Computed values

1. HfO6Tc2 in C2/m, No. 12: r2SCAN meta-GGA bulk modulus 232 GPa
2. Ba5Ru2O10 in P63/mmc: r2SCAN meta-GGA ΔH_f -2.35 eV per atom
3. Lu2O4Sn in P2_1/c, No. 14: r2SCAN+rVV10 net spin moment 0.00 μ_B/atom
4. Ag2RhSiSe5 in C2/m: HSE06+D3 calculated VBM–CBM gap 1.39 eV